Simulation summary

[PBE+D3(BJ)] (100)-oriented tetragonal In₂Te₅ surface (I4/m), 8.0 Å film: ionization potential = 5.1 eV
[DFT (PBEsol)] hexagonal Sc₅Si₃ (P6₃/mcm), titanium substituting for scandium (8-fold site), 10% Ti (remark: doubtful: the average over energy may be far from the value at the Fermi level itself, and can even change the other way): density of states within about 0.4 eV of the Fermi level = 0.773 states/eV per atom
[revPBE] orthorhombic PtCu₂ (Immm): density of states within about 0.4 eV of the Fermi level = 0.466 states/eV per atom
[optB88-vdW] rhombohedral Li₄In₃GaSe₈ (R3m) (remark: doubtful: it includes the strain energy of another functional's geometry): formation energy = -0.8 eV/atom
[SevenNet-l3i5 (machine-learned potential)] monoclinic NiPtAg₆Cu₈ (Pm): formation energy = 0.1 eV/atom
[DFT (PBEsol)] (010)-oriented monoclinic InScN₂ surface (Cm), 3.5 Å film: electron affinity = 3.0 eV
[DFT (PBEsol)] LuScY2O6 (Cm): electron effective mass = 1.50 m_e
[HSEsol] MgHfTiO5 (C2/m), (001) surface, 10.1 Å film: ionization potential = 6.8 eV
[DFT (PBEsol)] Co2PtNi2 (R3m), (11-20) surface, 5.1 Å film: surface energy = 2.4 J/m2
[r2SCAN+rVV10] monoclinic Co₅AgPd (P2₁/m): density of states within about 0.4 eV of the Fermi level = 0.861 states/eV per atom, spin polarisation near the Fermi level = -67.32 %, largest spin moment on one atom = 2.040 μB
[DFT-LDA] (11-20)-oriented rhombohedral CsCrS₂ surface (R-3m), 7.3 Å film: magnetic moment = 0.8 μB/atom
[DFT (PBEsol)] (010)-oriented orthorhombic BaSrZn₂O₂S₂ surface (Amm2), 3.9 Å film: surface energy = 0.6 J/m2